DFT results

LiMn2GaO4 (I-42m) by GGA-PBEsol (remark: not the ground state) => elastic stiffness coefficient c44 40.37 GPa, largest single-site spin moment (m_max) 4.056 Bohr magnetons, Poisson's ratio νH in the Hill approximation 0.375, polycrystalline longitudinal sound velocity 5.687 km/s, transverse acoustic velocity vT in polycrystalline form 2.547 km/s, Debye temperature from elastic constants 373.8 K
Y2LuGaN (P4/mmm) by PET-MAD-S 1.6 (machine-learned potential) => elastic stiffness coefficient c44 66.24 GPa, Poisson's ratio νH in the Hill approximation 0.202, polycrystalline longitudinal sound velocity 4.876 km/s, transverse acoustic velocity vT in polycrystalline form 2.981 km/s, Debye temperature from elastic constants 356.2 K
PbAl2ZrO6 (P-3m1) by MACE-MPA-0 (machine-learned potential) => elastic stiffness coefficient c44 84.88 GPa, Poisson's ratio νH in the Hill approximation 0.336, polycrystalline longitudinal sound velocity 5.808 km/s, transverse acoustic velocity vT in polycrystalline form 2.889 km/s, Debye temperature from elastic constants 416.2 K
SrCuO6I (P312) by GGA-PBEsol => elastic stiffness coefficient c44 40.94 GPa, largest single-site spin moment (m_max) 0.916 Bohr magnetons, Poisson's ratio νH in the Hill approximation 0.297, polycrystalline longitudinal sound velocity 5.471 km/s, transverse acoustic velocity vT in polycrystalline form 2.938 km/s, Debye temperature from elastic constants 409.4 K
Rb3YI6 (R-3) by PET-MAD-S 1.6 (machine-learned potential) => elastic stiffness coefficient c44 4.78 GPa, Poisson's ratio νH in the Hill approximation 0.305, polycrystalline longitudinal sound velocity 2.076 km/s, transverse acoustic velocity vT in polycrystalline form 1.100 km/s, Debye temperature from elastic constants 98.49 K
WNb3C3 (R3m) by MACE-MPA-0 (machine-learned potential) => elastic stiffness coefficient c44 61.06 GPa, Poisson's ratio νH in the Hill approximation 0.344, polycrystalline longitudinal sound velocity 6.408 km/s, transverse acoustic velocity vT in polycrystalline form 3.121 km/s, Debye temperature from elastic constants 453.1 K
LuHfTaO6 (P42nm) by MACE-MPA-0+D3(BJ) (machine-learned potential) => elastic stiffness coefficient c44 85.23 GPa, Poisson's ratio νH in the Hill approximation 0.309
MgCoMn3O8 (P63mc) by r²SCAN (remark: not the ground state) => elastic stiffness coefficient c44 54.53 GPa, maximum phonon frequency at Γ (simulation cell) 726.0 cm^-1, largest single-site spin moment (m_max) 2.642 Bohr magnetons, Mg2Mn3O8–Co2Mn3O8 mixing energy (P63mc endmembers as reference) -9.902 meV/atom, Poisson's ratio νH in the Hill approximation 0.301, polycrystalline longitudinal sound velocity 7.544 km/s
ordered NaIn0.5Ga0.5Se2 (I-4) by PET-OMAD-S (machine-learned potential) => elastic stiffness coefficient c44 12.38 GPa, Poisson's ratio νH in the Hill approximation 0.385, polycrystalline longitudinal sound velocity 2.901 km/s, transverse acoustic velocity vT in polycrystalline form 1.255 km/s, Debye temperature from elastic constants 139.1 K
HfTiBS (R3m) by MACE-MPA-0 (machine-learned potential) => elastic stiffness coefficient c44 88.72 GPa, Poisson's ratio νH in the Hill approximation 0.247, polycrystalline longitudinal sound velocity 5.884 km/s, transverse acoustic velocity vT in polycrystalline form 3.409 km/s, Debye temperature from elastic constants 460.0 K
TiPtAl2 (P4/mmm) by PET-OMAD-S (machine-learned potential) => elastic stiffness coefficient c44 88.15 GPa, Poisson's ratio νH in the Hill approximation 0.311, polycrystalline longitudinal sound velocity 5.241 km/s, transverse acoustic velocity vT in polycrystalline form 2.744 km/s, Debye temperature from elastic constants 372.1 K
BeOsSi (I4mm) by MACE-MPA-0 (machine-learned potential) => elastic stiffness coefficient c44 172.4 GPa, Poisson's ratio νH in the Hill approximation 0.261, polycrystalline longitudinal sound velocity 6.611 km/s, transverse acoustic velocity vT in polycrystalline form 3.761 km/s, Debye temperature from elastic constants 554.0 K